Calculated properties

Task: estimate the r2SCAN result for O at an interstitial site in amorphous Ga-Zn oxide (Ga:Zn = 2:1 at. ratio) (charge 0, as a peroxide ion, with O bonded to Ga at 1.95 Å, Zn at 2.03 Å, Ga at 2.03 Å, and O bonded to Ga at 1.99 Å, Zn at 2.22 Å) (remark: a learned potential made the glass).
Answer: bond distance R_O–O 1.477 Å, largest harmonic vibrational wavenumber with only the defect atoms free to move 873 cm⁻¹ and average Bader charge of those O atoms -0.72 e